Calculated properties

Crystal & System & Method & Remark & Binding energy (positive if bound) relative to interstitial F 4.1 Å into the amorphous HfO2 (Fermi level at the VBM of amorphous InGaZn4O7) [eV] \\
\hline
defect complex of an oxygen vacancy and an added fluorine atom near the a-HfO₂/a-InGaZn₄O₇ heterointerface & 1.8 Å into the a-HfO₂ from interface 1 & r2SCAN meta-GGA & one site in one model; the defect moves or rebonds away from this site; a lower structure may be missing; not checked against measurements & 0.13 \\